Computed values

DFT (r2SCAN) predicts that the (100) surface of NiIr [C2/m] (ending in NiIr over NiIr) has an outer atoms move out from slab middle (Ni) of 0.01 Å and an outer atoms move out from slab middle (Ir) of -0.04 Å.

DFT (r2SCAN) predicts that FeSn2(100) [I4/mcm] (top layer Sn, then Fe) has a work function of 4.47 eV.

r2SCAN with HSE06 band edges predicts that Y incorporated on the Ca sublattice (Y_Ca) in Ca2PdO4 [Pbam] (remark: further charges may be stable) has an emission width at 300 K (hole capture at charge 0) of 0.50 eV.

r2SCAN with HSE06 band edges predicts that a native F interstitial (F_i) in NaAgZnF4 [Imma] (defect formation energy minimized over growth conditions) (remark: Its formation energy is below zero at every Fermi level, so either the crystal takes up this defect in bulk, or a competing phase that would limit it isn't listed) has a formation energy with Fermi level at valence band top (charge 0) of -0.40 eV and a formation energy with Fermi level at valence band top (charge -1) of 2.22 eV.

hybrid DFT (HSE06) gives the La–F complex (La_Al–F_O) in corundum (Al2O3) (remark: some electrons of F_O–La_Al(-2) may be the host's own; shallow levels aren't counted) a lowest stable charge of -2 e.

r2SCAN with HSE06 band edges gives interstitial O in Cd4OS3 [Pmn21] a zero phonon line (electron capture at charge +1) of 0.91 eV, a relaxation energy (electron capture at charge +1) of 0.59 eV, a mean phonon energy (electron capture at charge +1) of 53 meV and a classical barrier to nonradiative capture (electron capture at charge +1) of 0.04 eV.

RPA+ on HSE06's orbitals gives migration of the Hf interstitial in zinc-blende BAs (2+ charge state) (remark: r2SCAN's value in the smaller cell, where this and the later corrections are taken, differs from the larger cell's by 0.24 eV; this method missed its lab check) a migration barrier (in all three dimensions) of 2.45 eV.

DFT (r2SCAN) predicts that 4H-SiC(11-20) (top layer SiC, then SiC) has a surface energy of 3.03 J/m2. As measured, SiC (hexagonal, P63mc) has a mean surface energy of 3 J/m².